First-principles data

Q: What does DFT-r2SCAN give for hydrogen interstitial close to the amorphous HfO₂/amorphous Al₂O₃ interface (amorphous HfO₂ layer, 2.7 Å away from interface 1, bonded to 1 oxygen when the charge is +1 and to 2 hafnium when it is -1) (remark: one site in one model; includes a wider rearrangement of the stack; its depth differs with its charge; the same calculation in HSE06 missed its lab check)?
A: The +1/-1 CTL referenced to the VBM of amorphous HfO₂ is 2.76 eV.

Task: estimate the TASK result for defect complex V_O + 2 H near the heterointerface of an amorphous HfO₂ film on amorphous SiO₂ (d_int = 2.7 Å (in a-HfO₂, from interface #1)) (remark: one site in one model; a metastable level in HSE06; the glass itself may hold the carrier; the passivant doesn't stay bonded at the defect; the same calculation in HSE06 missed its lab check).
Answer: +3/+2 CTL referenced to the VBM of amorphous HfO₂ 0.44 eV

Q: What does DFT-HSE06 give for an O vacancy in the interfacial region between HfO₂ and the Ga-terminated GaAs(001) substrate (3.5 Å into the amorphous HfO2 from interface 2, the lower cation-terminated (001) face of GaAs against HfO2, at a site bonded to 2 Hf) (remark: one site in one model; one charge is only metastable; includes a wider rearrangement of the stack; the defect moves or rebonds away from this site; a lower structure may be missing; this method missed its lab check)?
A: The +2/0 CTL referenced to the VBM of amorphous HfO₂ is 4.45 eV and the trap level (+2/0) below E_C of a-HfO₂ is 1.10 eV.

Q: What does DFT-HSE06 give for a Ga vacancy near the HfO₂/GaN(0001) interface (6.1 Å into GaN from interface 1, Ga-polarity (0001) face of GaN touching HfO₂, 4 bonds to N) (remark: one site in one model; the defect moves or rebonds away from this site; this method missed its lab check)?
A: The +3/0 CTL referenced to the VBM of amorphous HfO₂ is 2.15 eV and the trap level (+3/0) below E_C of a-HfO₂ is 3.41 eV.